compound & space group & system & method & remark & E_vac − E_VBM [eV] \\
\hline
Pb4SnSSe4 & R3m & (11-20) surface, 4.3 Å film & HSE06 & - & 5.03 \\
ordered InCl0.6I0.4 & C2/m & (010) surface, 9.5 Å film & PBEsol & - & 4.91 \\
ordered Zr0.5Ti0.5SSe & P2/m & sheet, 1 layer & r2SCAN+D3(BJ) & - & 5.81 \\
YCoSn & Pnma & (100) surface, 3.6 Å film & HSE06 & - & 3.64 \\
Sr2LuNbO6 double perovskite & - & (010) surface, 11.6 Å film & HSE06 & - & 6.49 \\
SnSe2 & - & sheet & r2SCAN+D3(BJ) & - & 6.37 \\
ordered Mg0.25Hg0.75Se0.25Te0.75 & R3m & (11-20) surface, 4.5 Å film & HSE06 & - & 5.75 \\
Li2HfCl6 & R-3 & sheet, 2 layers & vdW-DF2 & - & 8.49 \\
AcPtI & - & sheet & revTPSS & - & 4.70 \\
BiGaO3 & R-3 & (11-20) surface, 7.8 Å film & HSE06 & - & 6.96 \\
CsO3 & P21/c & (100) surface, 11.6 Å film & r²SCAN & - & 3.86 \\
CaMnCl4 & - & gallium dopant on a manganese site (Ga_Mn) in a sheet, 1 in 6 & PBEsol & - & 5.58 \\
KTlCl2 & R3m & (11-20) surface, 10.8 Å film & r2SCAN+SOC & - & 5.91 \\
MgCd2S3 & Cmc21 & (100) surface, 12.2 Å film & PBEsol & - & 6.38 \\
Sr3CoC3N3 & P63/m & (0001) surface, 10.7 Å film & r²SCAN & - & 2.18 \\
Pb3Sn2Se5 & Immm & (010) surface, 9.1 Å film & HSE06 & - & 4.55 \\
SiTe2 & - & sheet & r²SCAN & - & 5.41 \\
Mg2ZnO3 & - & (001) film, about 13 Å thick ({100} on the underlying cubic axes) & r²SCAN & - & 5.10 \\
K2TlVSe4 & I-42m & (100) surface, 7.8 Å film & r²SCAN & - & 5.73 \\
NbSe2Cl2 & P-1 & sheet, 1 layer & r2SCAN+D3(BJ) & - & 5.51 \\
TiS2I2 & - & hafnium dopant on a titanium site (Hf_Ti) in a sheet, 1 in 8 & HSE06 & - & 6.47 \\
Cs2PbZn2S4 & C2/m & (010) surface, 4.0 Å film & HSE06 & - & 4.93 \\
MgZn2P2 & P-3m1 & (11-20) surface, 7.8 Å film & TASK & - & 4.71 \\
PbBi2Po4 & R-3m & sheet, 2 layers & LDA & - & 4.65 \\
monoclinic AlNbO4 & - & (110) surface, 10.7 Å film & SCAN & - & 7.35 \\
Sr4O3F2 & C2/m & (001) surface, 15.3 Å film & PBEsol & - & 4.73 \\
okayamalite (Ca2B2SiO7) & - & (100) surface, 3.5 Å film & r2SCAN+D4 & - & 6.19 \\
NbSeSI2 & P-1 & sheet, 1 layer & mTASK & - & 5.36 \\
SrCoSeO6 & P312 & (11-20) surface, 4.9 Å film & r²SCAN & - & 7.05 \\
ordered KTe0.5Se1.5 & P21/c & (001) surface, 18.8 Å film & HSE06 & - & 5.81 \\
BiSbSeTe2 & R3m & sheet, 2 layers & rSCAN & doubtful & 5.18 \\
Hg4ZnSe2Te3 & Imm2 & (100) surface, 8.9 Å film & PBEsol+D3 & - & 5.04 \\